When a top Al atom (originally bonded to 3 O) carrying 1 acac (the surface has 1 H on its O atoms) on pristine α-Al2O3(0001) (cell area 1.37 nm²) is calculated with r²SCAN+rVV10, the Bader net atomic charge (NAC) of Al is 2.59 e, the net Bader charge of all ligands is -0.87 e, the outward relaxation of the Al atom is 0.46 Å, the shortest Al–surface bond length is 1.71 Å and the residual coordination number of the Al atom to the surface is 3.
When Al on N's site in a stack of amorphous HfO2 between TiN(001) electrodes (2.6 Å from the electrode's outer plane at interface 1, at a site bonded to 5 Ti, 8.6×10¹³ per cm²) is calculated with LAK (remark: one site in one model; the defect moves or rebonds away from this site), the Bader effective charge of the Al atom (negative = electrons gained) is 2.50 e.
We ran r²SCAN on interstitial Al in ferroelectric LiTaO3 (R3c) (remark: the guest may have taken a host atom's site) and found that its aluminum Bader net charge at a total defect charge of +3 is 2.60 e.
We ran r²SCAN+rVV10 on a top Al atom (originally bonded to 5 F) carrying 2 H (the surface has 2 F fewer) on 5-coordinate surface site on α-AlF3(01-12) (cell area 1.92 nm²) and found that its Bader net atomic charge (NAC) of Al is 2.56 e, its net Bader charge of all ligands is -1.55 e, its outward relaxation of the Al atom is -0.15 Å, its shortest Al–surface bond length is 1.77 Å and its residual coordination number of the Al atom to the surface is 3.
When Al on Ru's site in a stack of amorphous HfO2 between Ru(0001) electrodes (electrode surface layer at interface 1, local coordination 1×Hf + 9×Ru, areal concentration 10.5×10¹³ cm⁻²) is calculated with LAK (remark: one site in one model), the Bader effective charge of the Al atom (negative = electrons gained) is 1.44 e.
When aluminum at the zinc position (AlZn) in B4 zinc monoxide is calculated with r²SCAN, the aluminum Bader net charge at a total defect charge of +1 is 2.57 e.
We ran PBEsol on Al on Ti's site in a stack of amorphous HfO2 and amorphous SiO2 between TiN(001) electrodes with 1.7 more O per nm² (in the electrode's outer plane at interface 1 (with the amorphous HfO2), at a site bonded to 5 N + 1 O, 8.6×10¹³ per cm²) (remark: one site in one model) and found that its Bader effective charge of the Al atom (negative = electrons gained) is 2.48 e.
When the aluminum interstitial (Al_i) in ordered Ge0.25Si0.75 (P-4m2, #115) (ordered phase of the alloy) is calculated with r²SCAN (remark: may be far off, from a poor partition), the aluminum Bader net charge at a total defect charge of +1 is 1.62 e.
When a neutral Al atom on Si's site in 4H-SiC(0001):H (surface supercell of 0.98 nm²) is calculated with r²SCAN+rVV10, the Bader charge of the Al atom (in the top atomic layer) is 2.36 e, the Bader charge of the Al atom (in the third atomic layer) is 2.40 e, the Bader charge of the Al atom (in the fifth atomic layer) is 2.40 e and the Bader charge of the Al atom (in the top atomic layer, without that site's H) is 2.34 e.
When aluminum at the dysprosium position (AlDy) in cubic dysprosium sesquioxide (Wyckoff 8a site, 6-fold coordinated by O, mean neighbour distance 2.28 Å) is calculated with r²SCAN, the aluminum Bader net charge at a total defect charge of +3 is 2.56 e and the aluminum Bader net charge at a total defect charge of 0 is 2.58 e.
When Al on Mo's site in a stack of amorphous Al2O3 between Mo(110) electrodes with 6.2 more O per nm² (1.0 Å from the electrode's outer plane at interface 1, at a site bonded to 6 Mo + 3 O, 8.9×10¹³ per cm²) is calculated with LAK (remark: one site in one model), the Bader effective charge of the Al atom (negative = electrons gained) is 1.88 e.
When aluminum at the arsenic position (AlAs) in diarsenic triselenide (As2Se3) (C2/m, #12) (4i Wyckoff site, 6 Se neighbours, mean distance 2.68 Å) is calculated with r²SCAN+rVV10, the aluminum Bader net charge at a total defect charge of 0 is 2.25 e.
When aluminum at the zinc position (AlZn) in zinc-blende ZnTe is calculated with r²SCAN+rVV10, the aluminum Bader net charge at a total defect charge of +1 is 2.01 e and the aluminum Bader net charge at a total defect charge of -1 is 0.86 e.
We ran LAK on Al_N in the TiN(001)/m-ZrO2(010)/TiN(001) stack with 5.5 excess O per nm² (interface 1, 2.0 Å from the electrode's outer plane, site bound to 5 Ti, 9.2×10¹³ /cm²) (remark: one site in one model; the defect moves or rebonds away from this site; includes another atom's leaving its site) and found that its Bader effective charge of the Al atom (negative = electrons gained) is 2.59 e.
We ran PBEsol on Al_N in an MIM capacitor (orthorhombic Hf0.5Zr0.5O2 insulator, TiN(111) electrodes) (electrode surface layer at interface 1, local coordination 6×Ti, areal concentration 6.3×10¹³ cm⁻²) (remark: one site in one model; the defect moves or rebonds away from this site; includes another atom's leaving its site) and found that its Bader effective charge of the Al atom (negative = electrons gained) is 0.60 e.
We ran r²SCAN+rVV10 on the aluminum interstitial (Al_i) in alpha-germanium(II) telluride (remark: the guest may have taken a host atom's site; this charge state isn't settled) and found that its aluminum Bader net charge at a total defect charge of -1 is 1.79 e.
We ran r²SCAN on aluminum at the zirconium position (AlZr) in ordered Hf0.5Zr0.5O2 (P21, #4) (ordered phase of the alloy) and found that its aluminum Bader net charge at a total defect charge of +1 is 2.60 e and its aluminum Bader net charge at a total defect charge of -1 is 2.59 e.
We ran HSE06 on the Ti site occupied by Al in a stack of amorphous SiO2 between two TiN(001) contacts with an extra 1.7 O per nm² (electrode surface layer at interface 1, local coordination 5×N, areal concentration 8.6×10¹³ cm⁻²) (remark: one site in one model) and found that its Bader effective charge of the Al atom (negative = electrons gained) is 2.50 e.